First-principles data

We ran r2SCAN meta-GGA on Al substituting for Cu in CuCNS [P63mc] (1 in 18) (remark: doubtful) and found that its energy of substitution is 2.41 eV. When Al_Sn (site 4 of 6) in Sn2GeSi [Pm] (1-in-12 replacement) is calculated with DFT (PBEsol), the energy of substitution is 0.16 eV. When Ge_Si in HfSn2SiO8 [I-4m2] (1-in-4 replacement) is calculated with r2SCAN-L (remark: doubtful: it includes the strain energy of another functional's geometry), the energy of substitution is 3.29 eV. When Sn_Al in Ta2AlC MAX phase [P6_3/mmc] (1-in-8 replacement) is calculated with DFT (PBEsol), the energy of substitution is 0.57 eV. When As substituting for S in Be2Zn3SSe4 [I-4m2] (1 in 5) is calculated with HSE06 hybrid DFT, the energy of substitution is 2.61 eV. When Ir_Co in CoNi [I4_1/amd] (1-in-16 replacement) is calculated with r2SCAN+rVV10, the energy of substitution is 0.05 eV. When K_Ba in BaSi2 (barium disilicide) [P6/mmm] (1-in-12 replacement) is calculated with DFT (PBEsol), the energy of substitution is 1.64 eV. We ran r2SCAN+SOC on Tl_K in RbKAlF5 [Pmmm] (1-in-4 replacement) (remark: doubtful: it includes the strain energy of another functional's geometry) and found that its energy of substitution is 2.65 eV. When Li_Mg in MgPt6Pd [Fm-3m] (1-in-4 replacement) is calculated with r2SCAN meta-GGA (remark: doubtful), the energy of substitution is 0.65 eV. We ran DFT (PBEsol) on Eu_Sr in SrBiAs [C2/c] (1-in-10 replacement) and found that its energy of substitution is -0.19 eV. When I_Cl in Ac2NOCl [P3m1] (1-in-9 replacement) is calculated with r2SCAN meta-GGA, the energy of substitution is 1.48 eV. When Ge_Al in AgAl [Fd-3m] (1-in-16 replacement) is calculated with DFT (PBEsol) (remark: doubtful), the energy of substitution is 0.30 eV.